formula & space group & system & method & remark & result \\
\hline
Fe1 Pt1 Rh1 V1 & Pmmm, no. 47 & - & LAK & doubtful & DOS near E$_F$ (about ±0.2 eV) 0.519 states/eV per atom; average electron speed at the Fermi level 3.853 10⁵ m/s; spin polarization near the Fermi level -67.83 %; maximum site-projected spin moment 3.335 Bohr magnetons \\
C$_5$H$_3$BrOS & P2$_1$/c, no. 14 & - & HSE06+D3 & - & calculated minimum direct band gap 3.793 eV \\
Al2 Pd1 & Fm$\bar{3}$m, no. 225 & P = 8 GPa & DFT-LDA & - & DOS near E$_F$ (about ±0.2 eV) 0.367 states/eV per atom; average electron speed at the Fermi level 10.79 10⁵ m/s \\
O3 Zn1 Zr1 & I4/mcm, no. 140 & - & DFT (PBEsol) & - & mean atomic volume 12.2 Å³/atom \\
HfRhGa & P-62m & - & HSE06 hybrid DFT & - & formation enthalpy -0.99 eV atom⁻¹ \\
Cu1 Sn1 U1 & P6$_3$/mmc, no. 194 & +2% (0001) biaxial strain & DFT (PBEsol) & - & net magnetic moment μ 0.86 μB/atom \\
In8Ga3 & C2/m & - & r2SCAN meta-GGA & doubtful: the k-mesh, or the interpolation on it, may be too coarse & DOS near E$_F$ (about ±0.4 eV) 0.388 states/eV per atom \\
Ga5 In1 P2 Sb4 & P3m1, no. 156 & +1.5% (0001) biaxial strain & DFT (PBEsol) & - & E$_{strained}$ − E$_{unstrained}$ 4.225 meV per atom; average of the two in-plane principal stresses (tension taken as positive) 1.750 GPa \\
Al2 B2 In3 N7 & I4mm, no. 107 & P = 3 GPa & r2SCAN meta-GGA & - & lattice parameter a 3.212 Å; c 27.51 Å; mass per unit volume 6.061 g/cm³; mean nearest-neighbour (NN) spacing 1.776 Å; shortest B–X distance (X in the first shell) 1.357 Å; maximum distance from B to its first-shell neighbors 1.540 Å \\
C1 Ge3 Sn4 & P3m1, no. 156 & - & SevenNet-l3i5 (machine-learned potential) & - & elastic constant C$_{44}$ 13.71 GPa; Poisson's ratio (Voigt–Reuss–Hill average) 0.370; empirical Vickers hardness estimate 2.310 GPa; isotropic aggregate V$_P$ 3.628 km s⁻¹; polycrystalline transverse sound velocity 1.648 km s⁻¹; Debye temperature (elastic) 186.8 K \\
Ta5 Ti3 & P4/mmm, no. 123 & - & r2SCAN meta-GGA & doubtful & k at 589 nm 2.237 \\
Nb3Al2Mo4 & P-3m1 & - & DFT (PBEsol) & - & mean atomic volume 16.0 Å³/atom \\